Calculated properties

Calculations on the barium samarium molybdenum oxide Ba₂SmMoO₆ (P1̄, #2) with r2SCAN+U yield an electrons per atom (filled shells, Ba 5p) of 5.9, a band centre from the valence band top (filled shells, Ba 5p) of -12.36 eV, an electrons per atom (filled shells, Sm 5d) of 1.3, a band centre from the valence band top (filled shells, Sm 5d) of -3.81 eV, an electrons per atom (filled shells, Mo 4d) of 3.4 and a band centre from the valence band top (filled shells, Mo 4d) of -4.78 eV.
With r²SCAN, we obtain for BaRhPuO6 (P-31c) a magnetic moment of 0.00 μB per atom.
With r²SCAN, we obtain for MgPd₄Au intermetallic (Cmmm, #65) a shear modulus of 51.4 GPa, a Young's modulus of 139 GPa, a Poisson ratio of 0.35, a density of 11.6 g/cm³, a hydrostatic bulk modulus of 154 GPa and a universal anisotropy index of 1.4.
With r²SCAN, we obtain for Co₅Ga intermetallic (C2/m, #12) a site moments (Ga) of -0.04 μB.